Calculated properties

formula  symmetry  case  functional  result
CsMgZn$_{3}$As$_{3}$  Pmm2  -  PBEsol  energy of formation -0.4 eV per atom
Ti$_{5}$Pb  Cmmm  on the lattice of Ti5Ge  PBEsol  calculated band gap 0.0 eV
La4CuO7  C2/m  -0.8% uniaxial strain along [100]  r2SCAN  longest distance from O to its first shell of neighbours 2.520 Å; mean transverse strain 0.326 %
V$_{5}$Tl  Cmmm  -  r2SCAN  bulk modulus 170 GPa